Computed values

PBEsol predicts that Y4Pt4GaSn in P4/m (remark: doubtful: the cell and its end members may not have kept one structure) has an alloy formation enthalpy from the P4/mbm parent compounds Y2Pt2Sn and Y2Pt2Ga of 2.661 meV/atom.